Simulation summary

- orthorhombic RuNi3Al4 (#65), cobalt substitutional on ruthenium (Co_Ru), 1 out of 4: r2SCAN+SOC DOS within ~0.4 eV of EF 0.469 states/eV per atom
- tetragonal Zr2Ru3In (#123), neutral zirconium vacancy (V_Zr), calculated in a cell of 24 atoms: r2SCAN DOS within ~0.4 eV of EF 0.659 states/eV per atom